Calculated properties

## Cu$_{2}$O$_{4}$Pd (C2/c, no. 15), neutral vacant copper site (site 1 of 2), 28-atom cell, μ$_{i}$ = μ$_{i}$(pure element)
MACE-MPA-0 (machine-learned potential) results
formation energy: 1.74 eV

## NbS$_{4}$Sn (P2/m, no. 10), two-dimensional crystal, layer count 2
rev-vdW-DF2 results
density of states within about 0.2 eV of the Fermi energy: 0.415 states/eV per atom

## Si$_{3}$Sn (Fmm2, no. 42)
DFT-PBEsol results
K$_{0}$: 69 GPa

## LuO$_{4}$Ta(001) surface (P2/c, no. 13), thickness t = 10.5 Å
DFT-PBE results
E$_{vac}$ − E$_{VBM}$: 6.54 eV